Calculated properties

formula, space group, system, theory, result
TiNi₄Al₅, P4/mmm, in the unit cell of CoNi₄Al₅, DFT-r2SCAN, N(E) within ~0.2 eV of EF 0.421 states/eV per atom
ScCu₂NiB, P4/mmm, in the unit cell of ScIr₂NiB, DFT-r2SCAN, N(E) within ~0.2 eV of EF 0.529 states/eV per atom; largest local spin magnetic moment μ_spin 0.000 μB
Ti₄GaGeN₂, P-6m2, -, DFT-r2SCAN, N(E) within ~0.2 eV of EF 0.457 states/eV per atom
Ba2TaSnO6, P4/mmm, at 4 GPa, r²SCAN-L, N(E) within ~0.2 eV of EF 0.142 states/eV per atom
Ti₃C₂, R-3c, -, DFT-PBEsol, N(E) within ~0.2 eV of EF 0.636 states/eV per atom
Ca₂LaS₃, P-3m1, -, r²SCAN+SOC, N(E) within ~0.2 eV of EF 0.273 states/eV per atom
MgAl₂Si₂, P-3m1, -, WC, N(E) within ~0.2 eV of EF 0.186 states/eV per atom
La2NiN2, I4/mmm, -, r²SCAN+rVV10, N(E) within ~0.2 eV of EF 0.227 states/eV per atom
AgMgSn, I4mm, in the unit cell of AgInSn, BEEF-vdW, N(E) within ~0.2 eV of EF 0.417 states/eV per atom
ScZn₃, Pm-3m, -, rev-vdW-DF2, N(E) within ~0.2 eV of EF 0.816 states/eV per atom; ⟨vF⟩ 4.881 10⁵ m/s
WPt2, Immm, +1% biaxial strain in the (001) plane, OFR2, N(E) within ~0.2 eV of EF 0.563 states/eV per atom; ⟨vF⟩ 5.545 10⁵ m/s; strain energy 5.683 meV per atom; ⟨σ∥⟩ (tension positive) 5.984 GPa
Li₃BiSe₄, Cmmm, -, DFT (LDA), N(E) within ~0.2 eV of EF 0.255 states/eV per atom
D022 TaPd₃, -, "uniaxially strained by +3.6% along [100], zero transverse strain", DFT-PBEsol, "N(E) within ~0.2 eV of EF 0.378 states/eV per atom; ⟨vF⟩ 5.113 10⁵ m/s; strain energy 18.44 meV per atom; σ (uniaxial, tension positive) 10.51 GPa"
PdAuAgIn, I-4m2, biaxially strained by -2.4% in the (100) plane, TM, N(E) within ~0.2 eV of EF 0.366 states/eV per atom; ⟨vF⟩ 9.573 10⁵ m/s; strain energy 7.455 meV per atom; ⟨σ∥⟩ (tension positive) -3.584 GPa
CuSc₂O, R3m, biaxially strained by +3% in the (0001) plane, DFT-HSE06, N(E) within ~0.2 eV of EF 0.536 states/eV per atom; ⟨vF⟩ 2.854 10⁵ m/s; strain energy 17.04 meV per atom; ⟨σ∥⟩ (tension positive) 5.745 GPa
L12 TaCo₃, -, -, HISS+SOC, N(E) within ~0.2 eV of EF 0.308 states/eV per atom; ⟨vF⟩ 4.602 10⁵ m/s